{"compound": "reaction Rh(acac)(cod)* → Rh(CH3C(O)CHC(CH2)O)(cod)* + H* on Rh(111) precovered with 15.9 Zn per nm²", "system": "1.57 nm² cell, acac: acetylacetonate, cod: 1,5-cyclooctadiene", "method": "optB88-vdW//rev-vdW-DF2", "remark": "the same calculation in rev-vdW-DF2 missed its lab check on clean surfaces' barriers; it binds differently on the clean surface", "energy of the transition state less that on the clean surface, both relative to the gas [eV]": 2.49}
{"compound": "the reaction CH3CH2OH* → CH3CH2O* + H* on Ir(111) precovered with 2.9 CH2CHCH2 per nm²", "system": "1.03 nm² cell", "method": "RPBE//rev-vdW-DF2", "remark": "it binds differently on the clean surface", "energy of the transition state less that on the clean surface, both relative to the gas [eV]": 0.76}